Computed values

Calculations on Co4AsP3 (space group Pm) with r2SCAN yield a Drude plasma frequency of 3.64 eV, a square root of the mean-square Fermi velocity of 4.46 ×10⁵ m/s, a ρλ of 17.6 ×10⁻¹⁶ Ω m², a smallest principal plasma frequency of 3.18 eV, a max. plasma freq. of 4.24 eV and a ρ_0λ along the best axis of 13.3 ×10⁻¹⁶ Ω m².
Calculations on Y2CrC2 (space group C2/m) with r2SCAN yield an elastic stiffness constant C11 of 213 GPa, an elastic stiffness constant C12 of 46.6 GPa, an elastic stiffness constant C13 of 64.6 GPa, an elastic stiffness constant C22 of 247 GPa, an elastic stiffness constant C23 of 49.9 GPa and an elastic stiffness constant C33 of 210 GPa.